DFT results

DFT-HSE06 run on trigonal GaInCu2O4 [#164], at 6 GPa finished: calculated E_g (direct) = 3.191 eV
PET-MAD-S 1.6 (machine-learned potential) run on rhombohedral Pb2CGe [#160] finished: atomic volume = 25 A^3/atom
DFT-PBEsol run on orthorhombic ZrSi2O6 [#21], -2% uniaxial strain along [010] finished: calculated electronic band gap = 5.1 eV
DFT-PBE run on Ca3SnNb2O9 [P-3m1] finished: calculated E_g (direct) = 1.710 eV
MACE-MPA-0 (machine-learned potential) run on orthorhombic SnCuAg2 [#25], -1% biaxial strain in the (001) plane finished: ΔE vs. the undeformed cell = 0.958 meV per atom, mean in-plane stress σ_∥ (positive = tensile) = -0.865 GPa
rev-vdW-DF2 run on Pd2TeSe3 [Pc], -4.5% biaxial strain in the (001) plane, other dimensions held (remark: doubtful) finished: smallest first-neighbour distance of tellurium = 2.615 Å, maximum first-shell Te–neighbour separation r_max = 2.685 Å
DFT-PBEsol run on Na6CS [P-6m2] finished: formation enthalpy = 0.1 eV/atom
DFT-PBE run on Ga3AlAs4 [P-4m2] finished: bulk elastic modulus = 63 GPa